Computed values

Q: What does r2SCAN ΔSCF on HSE06 geometries give for a Si atom (bonded to 3 O at 1.58 Å and 1 H at 1.61 Å; bonded to the added H; 5.1 Å into the amorphous SiO2 from the interface) at an O vacancy with added H (charge +1; 5.7 Å into the amorphous SiO2 from the interface) in a stack of SiO2 on InGaZnO4 (both amorphous, model 2) (remark: atoms' shifts narrowly missed their lab check; one small model of the interface; a final state kept from drawing electrons into an empty level; the frozen core made Si's shifts 12% too large in test molecules)?
A: The core-level Si 2p binding-energy shift (relative to the mean line inside the amorphous SiO2 without the defect) is 1.44 eV.

Q: What does r2SCAN+rVV10 on rev-vdW-DF2 geometries give for an ordered monolayer of the carboxylic acid C5H10O2 (R-COOH → RCOO* + ½ H2, R = butyl) on clean rhodium (111) surface (4.02 molecules per nm², 1 per cell) (remark: this kind of calculation missed its lab check; such changes were mostly too negative)?
A: The change in work function on coating is -1.52 eV.

Task: estimate the r2SCAN with HSE06 band edges result for Rh at the B position (RhB) in zincblende BP (F-43m) (in the growth that favours it most, with chemical potentials relative to the elements of -0.95 eV for Rh and -0.33 eV for B) (remark: not converged with the cell's size; not checked against measurements).
Answer: formation energy with Fermi level at valence band top (charge 0) 3.58 eV

Q: What does LAK on r2SCAN geometries give for a Zn atom (bonded to 4 O at 1.93 to 2.04 Å) in amorphous In-Ga-Zn-O (In:Ga:Zn = 5:1:6) (defect-free, quenched sample 5) (remark: such values missed their lab check; a learned potential made the glass)?
A: The quadrupole coupling C_Q of ⁶⁷Zn is -16.1 MHz.

Task: estimate the r2SCAN ΔSCF on r2SCAN+rVV10 geometries result for an F atom (in F3Si; bonded to Si, and to Si of the surface) of reacted SiF4 (split into F3Si (on N and Si) and F (on Si)) on beta-Si3N4 (0001) (clean surface) (coverage 0.67 per nm²) (remark: its lab check passed, but had no case like this; the surface is metastable, as it has a lower form; other products may be lower).
Answer: core-level F 1s binding energy (from the vacuum level of the adsorbate-free surface, calibrated to one measured line) 694.78 eV

Q: What does DFT-LDA give for Hf0.5Zr0.5O2, tetragonal, S.G. P42/nmc, 12.5% of cation sites occupied by Ti (clamped to the polar phase's (001) plane at -2% biaxial strain, in its own lowest orientation, one quasi-random Hf14Zr14Ti4O64 cell) (remark: the same calculation in r2SCAN+rVV10 missed its lab check; the tetragonal cell is distorted, and is tetragonal only on average)?
A: The mean static permittivity (at fixed strain) is 33.5, the static permittivity normal to the film (at fixed strain, with its fourfold axis along the film's normal) is 20.8, the lowest principal static permittivity (at fixed strain) is 20.6, the middle principal static permittivity (at fixed strain) is 33.2 and the highest principal static permittivity (at fixed strain) is 46.7.

Task: estimate the RPBE on r2SCAN geometries result for vacancy-mediated Co diffusion in RhSi (Pnma) (on Rh's site, paired with a vacancy of Rh, axes b < a < c) (remark: not checked against measurements; an upper bound; activation energies built on it missed their lab check).
Answer: migration barrier (along [010]) 2.67 eV, upper bound on the migration barrier (within the (001) plane) 2.69 eV, upper bound on the migration barrier (in all three dimensions) 2.91 eV and top of the highest hop in which the guest moves (above the lowest guest-vacancy pair) 2.67 eV

Q: What does rev-vdW-DF2 give for Co_Mo + H adatom pair in a suspended 2H-MoS2 monolayer?
A: The most stable charge with Fermi level in mid gap is 0.00 e.